- silicon-I, Vac(Si)–Vac(Si) center, charge -1, spin 1/2, about Cs symmetry, nucleus: Si with 4 Si at 2.36 to 2.40 Å, 4.32 Å from the atom with the most spin, mean of 2 alike: r²SCAN on HSE06 geometries (remark: the ground state is unsure; may not be the lowest state of this charge; may be spin-contaminated; not the lowest state that a search found) spin-up minus spin-down electron count in the atom's Voronoi cell 0.041 electrons
- monoclinic (P21/c) Hf0.5Zr0.5O2 with Ca on 6.25% of the cation sites and compensating vacancies on 3.12% of the O sites, clamped to the polar phase's (111) plane at 0% biaxial strain, in its own lowest orientation, one quasi-random Hf15Zr15Ca2O62 cell: r²SCAN+rVV10 (remark: the monoclinic phase is strongly distorted) average Bader charge of Ca 1.59 e, average Bader charge of Hf 2.72 e, average Bader charge of Zr 2.68 e, average Bader charge of O -1.36 e
- gaseous TaH2, name: tantalum dihydride: binary-encounter-Bethe (BEB) theory on Hartree-Fock orbitals with an ωB97M-V threshold (remark: not checked against measurements; Hartree-Fock's electronic state may differ from DFT's; a ground state's spin is unsure) maximum total electron-impact ionization cross section 7.20 Å², electron energy E_max at peak ionization cross section 55 eV
- methylated amorphous SiO2 with 2.8 Si-CH3/nm² and 1.4 OH/nm² (model of SiOCH), (2,4-dimethylpentadienyl)(ethylcyclopentadienyl)ruthenium adsorbed, 1.45 nm² supercell: transition-state theory on rev-vdW-DF2//r²SCAN+rVV10 (remark: not checked against measurements; one patch of a glass that a learned potential made; the slab may have a lower form) Arrhenius activation energy for molecular desorption (250 °C) 0.70 eV, base-10 logarithm of the rate constant for desorption of the intact molecule in s⁻¹ at 150 °C 9.9, base-10 logarithm of the rate constant for desorption of the intact molecule in s⁻¹ at 250 °C 11.5, base-10 logarithm of the rate constant for desorption of the intact molecule in s⁻¹ at 350 °C 12.5
- elementary reaction TaNCl3* + H* → TaNCl2* + HCl* on ε-TaN(10-11) with N termination: optB88-vdW//rev-vdW-DF2 (remark: the same calculation in rev-vdW-DF2 missed its lab check; probably too high; only an estimate, as no saddle converged; a reactant or product has no intact minimum) barrier height from the separately adsorbed reactants 3.11 eV
- reaction of adsorbed Cp with adsorbed atomic O to form adsorbed cyclo[CCHCHCHCH] and adsorbed OH on W(110): RPBE//rev-vdW-DF2 barrier height from the separately adsorbed reactants 1.51 eV
- cobalt aluminide (CoAl) (Pm-3m, #221), freestanding 1.87 nm thick membrane with (111) surface orientation, made, 23-atomic-layer slab, Al termination on both surfaces, 300 K, current ∥ [1-21]: PBEsol (remark: not checked against measurements) ballistic-limit G/W 11.0 G₀/nm, ballistic conductance per unit cross-sectional area 0.454 ×10¹⁵ S/m², Sharvin conductance per unit area relative to the bulk value 1.02, fraction of bulk conductivity at the same constant scattering time 0.800
- Mo substituting for one Si atom at a depth of 4.1 Å in Si-terminated NbSi2(10-12): rev-vdW-DF2 (remark: this method missed its lab check on pure metals) substitutional energy of Mo at the Si site (μ_Mo and μ_Si from the pure solids) 2.21 eV
- dissociative ionization of gas-phase SiHClBr by electron impact to give SiHCl⁺ + Br + 2e⁻: CCSD(T)//ωB97X-D3(BJ) (remark: not checked against measurements) 0 K thermochemical threshold energy 11.75 eV
- (10-14)-oriented NiCl2 surface, reaction Ni* + Cl* + HNMe2(g) → Ni(NMe2)* + HCl(g) at a top Ni atom (originally bonded to 5 Cl), 1.44 nm² surface cell: RPBE//r²SCAN+rVV10 (remark: not checked against measurements) ligand uptake energy (negative = exothermic) 0.94 eV
- substrate-free ZrO2 film 6 cation layers thick, cut parallel to the (112) plane of the tetragonal P42/nmc crystal, indices based on a 3.6 × 3.6 × 5.2 Å unit cell, bare surfaces, symmetry preserved: one-shot HSE06 on r²SCAN+rVV10 orbitals and geometries (remark: not checked against measurements; keeps its phase only while its symmetry is held) surface energy per unit area (mean of both faces) 1.6 J/m², relative energy with the bulk monoclinic (P21/c) phase set to zero 707.6 meV per cation
- amorphous In-Ga-Zn-O (In:Ga:Zn = 2:1:1), O atom (bonded to 2 In and 1 Zn; 3.14 Å from the defect) at an O vacancy (charge 0; the missing O was bonded to 2 Ga and 1 Zn; nearest metals Ga at 1.4 Å, Ga at 1.5 Å, Zn at 2.1 Å, Ga at 2.8 Å and Ga at 3.7 Å): HSE06 on r²SCAN geometries (remark: such values missed their lab check; a learned potential made the glass) C_Q (e²qQ/h) of ¹⁷O 4.80 MHz
- zirconium disilicide (ZrSi2) (Cmcm, #63), slip along [10-1] on the (010) plane, interplanar spacing at the slip plane 1.54 Å, lattice parameters c < a < b: LDA on r²SCAN geometries (remark: not checked against measurements) unstable stacking energy, atoms relaxed only perpendicular to the fault plane 1756 mJ/m²
- CuO(hexafluoroacetylacetonato) on the (111) surface of copper, hfac: hexafluoroacetylacetonate: optB88-vdW//rev-vdW-DF2 (remark: the same calculation in rev-vdW-DF2 missed its lab check) ΔEf (vs. Cu(s), H2O(g), CH4(g), HF(g), H2(g)) 9.51 eV
- hydroxylated m-HfO2(-111) with terminal and bridging OH coverages of 2.3 and 2.3 nm⁻², surface O atom (bonded to 3 Hf, and to Si of the adsorbate; 1.1 Å below the adsorbate-free surface's top heavy atom) beside the adsorbed product of the step O-H* + SiCl4 → O-SiCl3* + HCl, coverage 0.76 × 10¹⁴ cm⁻²: r²SCAN+rVV10 (remark: the product may have lower forms) min. O-Hf bond distance 2.29 Å, distance from O to its farthest bonded Hf neighbor 2.32 Å, interatomic distance of the O-Si bond (substrate to adsorbate) 1.80 Å
- amorphous In-Ga-Zn-O (In:Ga:Zn = 1:1:2), Zn atom (neighbours O at 1.88, 1.88, 2.00 and 2.30 Å; H at 1.72 Å; nearest metal In at 3.16 Å; 1.72 Å from the defect) at interstitial H (charge 0; as H on metal; nearest metals Zn at 1.7 Å, In at 1.8 Å, Zn at 2.7 Å, Ga at 3.3 Å and In at 3.4 Å): r²SCAN (remark: a learned potential made the glass; the structure isn't a minimum in HSE06; this form is never the stable one in HSE06) atomic s spin population ρs in the PAW sphere -0.008 electrons, p-electron spin moment of the atom within its PAW sphere -0.005 electrons, d-orbital spin population in the atom's PAW sphere 0.087 electrons